Crystal & Case & Theory & Remark & Total net spin on oxygen atoms [electrons] & Total net spin on strontium atoms [electrons] & Total net spin on technetium atoms [electrons] & Total net spin on titanium atoms [electrons] \\
\hline
tetragonal strontium titanate & Tc atom occupying a Ti lattice site, charge +2, spin 1/2, about C1 symmetry & r2SCAN on HSE06 geometries & some of the distortion may be the host's own & 0.27 & 0.01 & 0.68 & 0.04 \\